DFT results

According to r²SCAN, intermetallic Co₈In in I4/mmm, #139 has a mean net atomic charge of Co from Bader analysis of -0.04 e and a mean net atomic charge of In from Bader analysis of 0.29 e.

At the r²SCAN level, intermetallic Sr₂PtSn₃ in Cm, #8 shows a σ_abs/V for a small spherical nanoparticle in water at λ = 400–700 nm of 14 μm²/μm³ and a σ_abs/V for a small spherical nanoparticle in water at λ = 700–1350 nm of 5.2 μm²/μm³.

According to r2SCAN+rVV10, C15H11NO4 in P-1 has a dE_g/dP of -174 meV/GPa, a theoretical bandgap volume deformation potential α_V of 2.44 eV, a theoretical derivative of the smallest direct gap with respect to ln V of 2.42 eV and a bulk modulus B of 14.0 GPa.

According to r2SCAN+U, Mn₂OF₃ in Imma, #74 has a C11 of 225 GPa, a C12 of 107 GPa, a C13 of 102 GPa, a C22 of 199 GPa, a C23 of 47.8 GPa and a C33 of 223 GPa.

According to r²SCAN, scandium metaphosphate in Cc, #9 has a C11 of 116 GPa, a C12 of 25.6 GPa, a C13 of 14.6 GPa, a C22 of 99.9 GPa, a C23 of 31.9 GPa and a C33 of 85.0 GPa.

According to r2SCAN shifted to the HSE06 gap, cobalt(II) iodate in P2₁, #4 has a long-wavelength refractive index of 1.99, an electronic dielectric constant of 3.94, a refractive index at 589 nm of 2.03, a birefringence Δn at long wavelengths of 0.209, an optical birefringence at 589 nm of 0.228 and an Abbe number of 29.

According to r2SCAN with spin–orbit coupling, C₄H₁₀NO₅P in P-1, #2 has a spin splitting ΔE_VB of 0.00 meV, a VB spin-splitting coefficient α of 0.00 eV Å, a spin splitting of the conduction band of 0.00 meV and a conduction-band spin-splitting coefficient α of 0.00 eV Å.

At the r²SCAN level, CaIr2Al5 in Immm shows a σ_abs/V for a small spherical nanoparticle in water at λ = 400–700 nm of 20 μm²/μm³ and a σ_abs/V for a small spherical nanoparticle in water at λ = 700–1350 nm of 5.2 μm²/μm³.

At the r2SCAN+rVV10 level, V₃WTe₇Se in R3m, #160 shows a Fermi-level density of states g(E_F) in the presence of SOC of 0.12 per eV per atom.

According to r2SCAN+rVV10 shifted to the HSE06 gap, Cs3KW2S8 in P-3m1 has a refractive index perpendicular to the c axis at 589 nm of 2.27 and a RI at 589 nm (along c) of 2.32.

According to r²SCAN, intermetallic La₂Pt₁₅Au₂ in R-3m, #166 has a volume per atom of 17.7 Å³ per atom.

According to r2SCAN+rVV10, GeN₂I₂ in C2/m, #12 has an electric field gradient V_zz at Ge of 0.36 ×10²¹ V/m², a germanium electric field gradient (EFG) asymmetry parameter of 0.10, a Ge quadrupolar coupling magnitude of 1.71 MHz, a highest Ge NQR frequency of 0.285 MHz, an electric field gradient V_zz at N of -11.5 ×10²¹ V/m² and a nitrogen electric field gradient (EFG) asymmetry parameter of 0.00.

At the r²SCAN level, the copper vanadium sulfide CuV₂S₄ in F-43m, #216 shows a hull distance of 13 meV atom⁻¹, a cohesive energy per atom of 4.58 eV per atom and a mass per unit volume of 4.09 g/cm3. In the lab, CuV2S4 (spinel, Fd-3m) shows a density of 4.12 g/cm³ (X-ray density).

According to r²SCAN, the platinum copper germanide Pt₂CuGe in Cmcm, #63 has a Fermi-level density of states g(E_F) in the presence of SOC of 0.32 per eV per atom.

According to r²SCAN, AgRuF6 in F-43m has a CBM effective mass of 8.10 m_0.

According to r²SCAN, Fe6GaB2 in Immm has a B 2p orbital occupancy per atom of 2.8 and an occupied B 2p band center relative to the Fermi level of -4.98 eV.

At the r²SCAN level, intermetallic La₆Mg₅Sn in Cmmm, #65 shows a plasma energy ħω_p of 2.18 eV, a square root of the mean-square Fermi velocity of 2.41 ×10⁵ m/s, a ρ_0 × λ of 26.7 ×10⁻¹⁶ Ω m², a lowest free-carrier plasma energy of 1.87 eV, a largest principal value of ω_p of 2.35 eV and a ρ × λ (best axis) of 23.2 ×10⁻¹⁶ Ω m².

At the HSE level, C₆H₁₆O₄SSn in P-1, #2 shows a theoretical band gap of 6.17 eV.

According to r²SCAN, intermetallic Ti₂Pd₂GaBi in I-42d, #122 has a m_e* (∥ ab) of 0.88 m_0 and a conduction-band effective mass along c of 1.6 m_0.

According to r²SCAN, intermetallic RuRh₂Ga₄ in I4/mmm, #139 has an imaginary dielectric function ε_2 (interband only) at 0.5 eV of 33, an imaginary dielectric function ε_2 (interband only) at 0.75 eV of 39, an imaginary dielectric function ε_2 (interband only) at 1 eV of 40, an imaginary dielectric function ε_2 (interband only) at 1.25 eV of 19, an imaginary dielectric function ε_2 (interband only) at 1.5 eV of 21 and an imaginary dielectric function ε_2 (interband only) at 2 eV of 18.

At the r²SCAN level, the nickel germanide Ni₃Ge₂ in Pmma, #51 shows a ⟨V_Bader⟩(Ni) of 11.1 Å³ and a ⟨V_Bader⟩(Ge) of 14.6 Å³.

At the r2SCAN with spin–orbit coupling level, CuPdSbS₃ in P2₁2₁2₁, #19 shows a spin splitting ΔE_VB of 28 meV and a spin splitting of the conduction band of 21 meV.

According to r²SCAN, the cesium thallium fluoride Cs₂TlF₆ in Fm-3m, #225 has a mean net atomic charge of Cs from Bader analysis of 0.94 e, a mean net atomic charge of Tl from Bader analysis of 1.97 e and a mean net atomic charge of F from Bader analysis of -0.64 e.

At the r²SCAN level, Zr3NiIr2ZnIn2 in Amm2 shows a closest Ni–Zn contact distance of 2.44 angstrom, a closest Ni–In contact distance of 2.60 angstrom, a closest Ir–Zn contact distance of 2.75 angstrom and a closest Zr–Ir contact distance of 2.76 angstrom.